{"formula": "reaction [Ti(C2H3O2)(OH)3(H2O)] + C2H4O2 ⇌ [TiO(C2H3O2)2(H2O)2] + H2O in aqueous solution", "case": "ligand, in any protonation state: acetate", "xc": "r²SCAN-D4/SMD//B3LYP-D4 with 12 explicit outer waters", "remark": "not checked against measurements, and ωB97M-V/SMD's mean absolute error on binding constants is 1.8 log units", "log10(K_eq) at T = 25 °C": 1.6}